According to LDA on r²SCAN geometries, slip by 1/6[11-2] on (111) in GaSb (F-43m) (in the glide set, beside an intrinsic fault, as in twinning) (remark: not checked against measurements) has a unstable stacking fault energy (relaxed only along the normal, relative to the perfect crystal) of 1130 mJ/m² and a fault energy after the whole slip (relaxed only along the normal, relative to the perfect crystal) of 45.9 mJ/m².
At the RPBE on r²SCAN geometries level, glide on (0001) with slip vector 1/3[11-20] in AlTi2N (P63/mmc) (d = 2.24 Å between the atomic planes on either side of the cut) (remark: not checked against measurements) shows a unstable stacking fault energy (also relaxed sideways) of 844 mJ/m².
According to r2SCAN, glide on (0001) with slip vector 1/3[1-100] in CdS (cadmium sulfide) (P63mc) (glide set, 2% biaxial compressive strain in the slip plane) (remark: not checked against measurements) has a unstable stacking fault energy (relaxed only along the normal) of 663 mJ/m², a fraction of the slip at the energy's maximum (relaxed only along the normal) of 0.5, a greatest restoring stress (relaxed only along the normal) of 9.33 GPa and a fault energy after the whole slip (relaxed only along the normal) of 11.8 mJ/m².
At the r2SCAN level, glide on (112) with slip vector 1/2[11-1] in NiAl (nickel monoaluminide) (Pm-3m) (remark: not checked against measurements) shows a unstable stacking fault energy (relaxed only along the normal) of 985 mJ/m², a fraction of the slip at the energy's maximum (relaxed only along the normal) of 0.53, a greatest restoring stress (relaxed only along the normal) of 11.85 GPa and a fault energy after the whole slip (relaxed only along the normal) of 972 mJ/m².
According to PBEsol on r²SCAN geometries, glide on (111) with slip vector 1/6[-1-12] in ZrC (zirconium carbide) (Fm-3m) (remark: not checked against measurements; this path leads to another fault) has a unstable stacking fault energy (also relaxed sideways) of 2768 mJ/m².
According to r2SCAN, glide on (110) with slip vector 1/2[1-10] in Pb (lead) (Fm-3m) (remark: not checked against measurements) has a unstable stacking fault energy (relaxed only along the normal) of 126 mJ/m², a fraction of the slip at the energy's maximum (relaxed only along the normal) of 0.5 and a greatest restoring stress (relaxed only along the normal) of 1.15 GPa.
At the r2SCAN level, glide on (111) with slip vector 1/6[11-2] in ZnS (zinc sulfide) (F-43m) (glide set, 2% biaxial compressive strain in the slip plane) (remark: not checked against measurements) shows a unstable stacking fault energy (relaxed only along the normal) of 848 mJ/m², a fraction of the slip at the energy's maximum (relaxed only along the normal) of 0.5, a greatest restoring stress (relaxed only along the normal) of 13.17 GPa and a fault energy after the whole slip (relaxed only along the normal) of 7.0 mJ/m².
At the LDA on r²SCAN geometries level, glide on (10-11) with slip vector 1/3[-12-10] in Be (beryllium) (P63/mmc) (remark: not checked against measurements) shows a unstable stacking fault energy (relaxed only along the normal) of 1818 mJ/m².
According to r2SCAN, glide on (001) with slip vector 1/2[110] in BN (boron nitride) (F-43m) (d = 0.90 Å between the atomic planes on either side of the cut) (remark: not checked against measurements) has a unstable stacking fault energy (relaxed only along the normal) of 14809 mJ/m², a fraction of the slip at the energy's maximum (relaxed only along the normal) of 0.5 and a greatest restoring stress (relaxed only along the normal) of 190.13 GPa.
According to r2SCAN, slip by 1/3[-12-10] on (10-10) in Zr (P63/mmc) (under 2% tensile biaxial strain in the plane) (remark: not checked against measurements) has a unstable stacking fault energy (also relaxed sideways) of 305 mJ/m² and a fraction of the slip at the energy's maximum (also relaxed sideways) of 0.61.
According to r2SCAN, slip by 1/2[1-10] on (111) in ZnSe (F-43m) (in the glide set) (remark: not checked against measurements) has a unstable stacking fault energy (also relaxed sideways) of 714 mJ/m² and a fraction of the slip at the energy's maximum (also relaxed sideways) of 0.25.
According to PBEsol on r²SCAN geometries, glide on (110) with slip vector 1/2[1-11] in FeAl (iron monoaluminide) (Pm-3m) (remark: not checked against measurements) has a unstable stacking fault energy (also relaxed sideways) of 838 mJ/m².
According to r2SCAN, glide by [001] on the (110) slip plane of Ta (tantalum) (Im-3m) (remark: not checked against measurements) has a unstable stacking fault energy (relaxed only along the normal) of 1717 mJ/m², a fraction of the slip at the energy's maximum (relaxed only along the normal) of 0.5 and a greatest restoring stress (relaxed only along the normal) of 16.20 GPa.
According to PBEsol on r²SCAN geometries, glide on (111) with slip vector 1/2[1-10] in InSb (indium antimonide) (F-43m) (shuffle set, normal strain of +3% (positive = tensile), energies as enthalpies at that constant normal stress) (remark: not checked against measurements) has a unstable stacking fault energy (relaxed only along the normal) of 632 mJ/m².
At the r2SCAN level, glide on (0001) with slip vector 1/3[2-1-10] in Zn (zinc) (P63/mmc) (remark: not checked against measurements) shows a unstable stacking fault energy (also relaxed sideways) of 160 mJ/m² and a fraction of the slip at the energy's maximum (also relaxed sideways) of 0.68.
According to PBEsol on r²SCAN geometries, slip by [010] on (101) in PtSi (Pnma) (between atomic planes 1.53 Å apart, axes b < a < c) (remark: not checked against measurements) has a unstable stacking fault energy (relaxed only along the normal) of 829 mJ/m².
According to LDA on r²SCAN geometries, slip by [010] on (201) in Ag3Sn (Pmmn) (between atomic planes 1.70 Å apart, axes b < c < a) (remark: not checked against measurements) has a unstable stacking fault energy (relaxed only along the normal) of 907 mJ/m².
At the r2SCAN level, slip by 1/2[1-11] on (110) in WSi2 (I4/mmm) (between atomic planes 2.34 Å apart, under 3% tensile strain along the plane's normal, counting the work against that constant stress) (remark: not checked against measurements) shows a unstable stacking fault energy (also relaxed sideways) of 1855 mJ/m² and a fraction of the slip at the energy's maximum (also relaxed sideways) of 0.25.
According to r2SCAN, glide on (110) with slip vector 1/2[1-11] in Mo (molybdenum) (Im-3m) (ε_⊥ = −3% (tension positive), energies as enthalpies at the resulting constant normal stress) (remark: not checked against measurements) has a unstable stacking fault energy (relaxed only along the normal) of 1780 mJ/m², a fraction of the slip at the energy's maximum (relaxed only along the normal) of 0.5 and a greatest restoring stress (relaxed only along the normal) of 22.33 GPa.
At the PBEsol on r²SCAN geometries level, glide on (111) with slip vector 1/2[1-10] in GaAs (gallium arsenide) (F-43m) (shuffle plane, 3% compression along the slip-plane normal, work done against that constant stress included) (remark: not checked against measurements) shows a unstable stacking fault energy (also relaxed sideways) of 1010 mJ/m².
According to r2SCAN, glide on (111) with slip vector 1/2[1-10] in CoSi2 (cobalt disilicide) (Fm-3m) (narrowly spaced planes, interplanar spacing 0.77 Å) (remark: not checked against measurements; this method probably overstates the magnetism) has a unstable stacking fault energy (also relaxed sideways) of 2476 mJ/m² and a fraction of the slip at the energy's maximum (also relaxed sideways) of 0.43.
According to LDA on r²SCAN geometries, glide on (111) with slip vector 1/6[11-2] in AlN (aluminum nitride) (F-43m) (twinning GSFE path, glide set, starting from a crystal with an intrinsic stacking fault on the adjacent plane) (remark: not checked against measurements) has a unstable stacking fault energy (relaxed only along the normal, relative to the perfect crystal) of 2224 mJ/m² and a fault energy after the whole slip (relaxed only along the normal, relative to the perfect crystal) of -161 mJ/m².
At the r2SCAN level, glide by [001] on the (110) slip plane of AlIr (Pm-3m) (biaxially compressed by 2% in the plane) (remark: not checked against measurements) shows a unstable stacking fault energy (relaxed only along the normal) of 1916 mJ/m², a fraction of the slip at the energy's maximum (relaxed only along the normal) of 0.5 and a greatest restoring stress (relaxed only along the normal) of 22.07 GPa.
According to r2SCAN, glide on (111) with slip vector 1/6[11-2] in Al (aluminum) (Fm-3m) (biaxially stretched by 2% in the plane) (remark: not checked against measurements) has a unstable stacking fault energy (relaxed only along the normal) of 222 mJ/m², a fraction of the slip at the energy's maximum (relaxed only along the normal) of 0.62, a greatest restoring stress (relaxed only along the normal) of 3.45 GPa and a fault energy after the whole slip (relaxed only along the normal) of 159 mJ/m².
According to HSE06 on r²SCAN geometries, slip by 1/3[1-100] on (0001) in BeO (P63mc) (in the glide set) (remark: not checked against measurements) has a unstable stacking fault energy (relaxed only along the normal) of 1725 mJ/m² and a fault energy after the whole slip (relaxed only along the normal) of 86.4 mJ/m².
According to LDA on r²SCAN geometries, slip by 1/3[-1-123] on (11-22) in Ru (P63/mmc) (remark: not checked against measurements) has a unstable stacking fault energy (also relaxed sideways) of 2433 mJ/m².
According to LDA on r²SCAN geometries, glide on (110) with slip vector 1/2[1-11] in RuAl (ruthenium aluminide) (Pm-3m) (ε_⊥ = −3% (tension positive), energies as enthalpies at the resulting constant normal stress) (remark: not checked against measurements) has a unstable stacking fault energy (also relaxed sideways) of 1232 mJ/m².
According to HSE06 on r²SCAN geometries, glide on (111) with slip vector 1/2[1-10] in Ge (germanium) (Fd-3m) (shuffle-type slip, 2×10²⁰ h⁺/cm³ of free carriers) (remark: not checked against measurements; the cell has little or no gap) has a unstable stacking fault energy (also relaxed sideways) of 1526 mJ/m².
According to HSE06 on r²SCAN geometries, glide on (111) with slip vector 1/2[1-10] in BeTe (beryllium telluride) (F-43m) (glide-type plane, not shuffle) (remark: not checked against measurements) has a unstable stacking fault energy (also relaxed sideways) of 873 mJ/m².
At the LDA on r²SCAN geometries level, slip by 1/6[11-2] on (111) in Pt (Fm-3m) (under 2% compressive biaxial strain in the plane) (remark: not checked against measurements; the energy rises all the way to the end) shows a unstable stacking fault energy (relaxed only along the normal) of 249 mJ/m².
At the LDA on r²SCAN geometries level, glide by [10-1] on the (101) slip plane of GeO2 (germanium dioxide) (P42/mnm) (d = 0.74 Å between the atomic planes on either side of the cut) (remark: not checked against measurements) shows a unstable stacking fault energy (also relaxed sideways) of 3047 mJ/m².
At the r2SCAN level, slip by 1/2[1-11] on (110) in CuAl2 (I4/mcm) (between atomic planes 1.35 Å apart) (remark: not checked against measurements) shows a unstable stacking fault energy (relaxed only along the normal) of 1080 mJ/m², a fraction of the slip at the energy's maximum (relaxed only along the normal) of 0.42 and a greatest restoring stress (relaxed only along the normal) of 8.61 GPa.